Computed values

Q: What does LDA give for a bismuth atom occupying a selenium lattice site in Sn3S5Se [P3m1] (1 in every 4 substituted) (remark: doubtful: it includes the strain energy of another functional's geometry)?
A: The substitution energy is 1.29 eV.

Task: estimate the r2SCAN+rVV10 result for ScGe2GaTe5 [P3m1].
Answer: volume 27.5 Å³/atom

Task: estimate the PBE+D3(BJ) result for a neutral sulfur vacancy (site 2 of 2) in Hf3S4Se2 [P-3m1] (36-atom simulation cell, with respect to the elemental phases).
Answer: formation energy 4.32 eV

Q: What does r2SCAN give for the (010) surface of TaNbAl6 [C2/m] (5.7 Å film)?
A: The density of states within about 0.2 eV of the Fermi level is 0.526 states/eV per atom.

Q: What does PBEsol give for the (11-20) face of ilmenite NaSbO3 [R-3] (film thickness 8.0 Å)?
A: The electron affinity is 4.93 eV.

Task: estimate the r2SCAN result for the (11-20) face of omega-phase Ti (film thickness 6.9 Å).
Answer: work function 4.44 eV
As measured, Ti (P63/mmc) has a work function of 4.33 eV (clean surface in vacuum).

Q: What does PBE give for Cl substituting for Se (next to 4 Cd and 2 Mg) in Mg2SnCdSe4 [P4/mmm] (12.5% Cl) (remark: doubtful)?
A: The density of states within about 0.4 eV of the Fermi level is 0.168 states/eV per atom.

Q: What does PET-MAD-S 1.6 (machine-learned potential) give for a 2D form of ordered GaSe0.125S0.875 (remark: doubtful: the cell and its end members may not have kept one structure)?
A: The energy of mixing from GaS and GaSe as such sheets is 3.160 meV/atom.

Q: What does PBE+D3(BJ) give for VSnS4 [P2/m]?
A: The net magnetic moment is 0.13 μB/atom.

Q: What does vdW-DF-C09 give for a sheet of BiSbTe3 [C2/m] (1 layer)?
A: The ionization energy is 5.21 eV.

Q: What does PBEsol give for the (101) face of CoNiSi4 [P4/mmm] (film thickness 12.3 Å)?
A: The work function is 4.96 eV.

Task: estimate the r2SCAN result for the (11-20) face of CdGa4As4S [R3m] (film thickness 8.0 Å).
Answer: electron affinity 3.80 eV

Task: estimate the PBEsol result for PtNiSi2 [Pmn21].
Answer: volume 13.4 Å³/atom

Task: estimate the PBEsol result for a 2D form of ZrTiSeO5.
Answer: mean distance to the nearest neighbour 1.891 Å, height between the outermost atoms 5.054 Å, lattice constant a 3.180 Å, lattice constant b 3.963 Å and mean distance from O to its nearest neighbour 1.807 Å

Q: What does PET-MAD-S 1.6 (machine-learned potential) give for YTh3N4 [Pm-3m]?
A: The shear modulus (Hill average) is 82.49 GPa, the Young's modulus (Hill average) is 211.4 GPa, the highest zone-centre vibration of the computed cell is 307.9 cm⁻¹, the energy of mixing from ThN and YN in the Fm-3m structure is 37.83 meV/atom, the Poisson's ratio (Hill average) is 0.281 and the longitudinal speed of sound in a polycrystal is 5.051 km/s.

Task: estimate the r2SCAN result for the (11-20) face of InGa2SbAs2 [P3m1] (film thickness 4.3 Å).
Answer: calculated smallest direct gap 1.807 eV

Q: What does HSE06@PBE give for ordered Ge0.5Si2.5N4 [Pm]?
A: The calculated band gap is 5.60 eV.

Q: What does LDA give for thortveitite-type Sc2Si2O7?
A: The static dielectric constant is 10.1.

Task: estimate the PBEsol result for GaInAlN3 [C2/m].
Answer: formation energy -0.37 eV/atom

Task: estimate the r2SCAN result for the (010) surface of InGa2As3 [Imm2] (12.5 Å film).
Answer: mean distance to the nearest neighbour 2.471 Å, distance between the film's outermost nuclei 10.97 Å and shortest distance between two atoms 2.426 Å

Task: estimate the PBEsol result for a germanium atom occupying a phosphorus lattice site (next to 1 Al and 3 Ga) in ordered Ga0.5Al0.5P [R3m] (1 in every 14 substituted).
Answer: substitution energy 1.91 eV

Q: What does PBE+D3 give for ZnO [P42/mnm]?
A: The calculated widest gap near the Fermi level is 0.829 eV and the calculated gap between filled and empty levels is 0.829 eV.
Experiment gives ZnO (P63mc) a band gap of 3.37 eV (300 K).

Q: What does PBE0@PBE give for a 2D form of alpha-PtO2 [P63mc] (2 layers thick)?
A: The ionization energy is 8.57 eV.

Task: estimate the PBE result for Al substituting for Si (site 1 of 3) in SnSi3Ge4 [R3m] (1 in 12).
Answer: lattice constant a 4.059 Å, lattice constant c 40.34 Å, mean distance from the doped site to its 4 nearest neighbours 2.472 Å and change in volume per atom 0.343 %